Calculated properties

| Compound | Case | Functional | Remark | net N growth per cycle at 200 °C [atoms/nm²] | net Ta growth per cycle at 200 °C [atoms/nm²] | net N growth per cycle at 300 °C [atoms/nm²] | net Ta growth per cycle at 300 °C [atoms/nm²] | net N growth per cycle at 400 °C [atoms/nm²] | net Ta growth per cycle at 400 °C [atoms/nm²] |
|---|---|---|---|---|---|---|---|---|---|
| thermal ALD of TaN on N-terminated ε-TaN(10-11) from TaI5, then (CH3)2NNH2 | doses: 10 Pa for 2 s then 100 Pa for 10 s, with 5 s purges | a mean-field microkinetic model on RPBE//rev-vdW-DF2 (worse than guessing on published processes) | this model missed its lab check; the model lacks some of a nitride's states, so a lack of growth may be false; no growth of TaN, with solid C favoured; that may be false, as this functional puts deposition too far uphill | 0.00 | 0.00 | 0.00 | 0.00 | 0.016 | 0.016 |